| crystal | symmetry | method | result |
|---|---|---|---|
| Ca3Mg2Al | P4/mmm, #123 | PET-MAD-S 1.6 (machine-learned potential) | formation energy -0.1 eV atom⁻¹ |
| In3GaP3As | Amm2 | HSE06 | theoretical E_gap 1.2 eV |